Crystal & Space group & Case & Method & ΔE$_{f}$ [eV per atom] & lab value \\
\hline
LiNd$_{2}$RuO$_{6}$ & P2$_{1}$/c & - & r²SCAN & -2.67 & - \\
CaLa & R-3m & no spin & r²SCAN & 0.09 & - \\
Mg$_{4}$Ni$_{2}$TcO$_{8}$ & Pmmn & - & r2SCAN+U & -2.27 & - \\
SrZrSi & Pmmn & - & r²SCAN & -0.62 & - \\
Fe$_{3}$CoAl$_{4}$ & R3 & no spin & r²SCAN & 0.00 & - \\
MoCoPt$_{2}$ & C2/m & - & r²SCAN & -0.28 & - \\
CrMnAsF & Pmmn & - & r2SCAN+rVV10 & -1.21 & - \\
Al6WO12 & R32 & - & HSE & -2.89 & - \\
TiMnAuP & P21/m & - & r2SCAN+rVV10 & -0.79 & - \\
CuZn$_{2}$(PO$_{4}$)$_{2}$ & I4cm & - & r²SCAN & -1.96 & - \\
Ti2NbMo & Imm2 & - & r²SCAN & -0.04 & - \\
Ag$_{5}$BiSeS$_{3}$ & P2$_{1}$ & - & r2SCAN+rVV10 & -0.18 & - \\
BaAlO$_{2}$(O$_{2}$) & C222$_{1}$ & - & r²SCAN & -2.33 & - \\
aluminum selenide & C2/m & no spin & r2SCAN+rVV10 & -0.94 & Al2Se3 (phase not stated): formation enthalpy -540 kJ/mol (298 K) \\
Pt4Au5P & P-3m1 & - & r²SCAN & -0.02 & - \\
CuPtSe$_{2}$ & P2/m & - & r2SCAN+rVV10 & -0.29 & - \\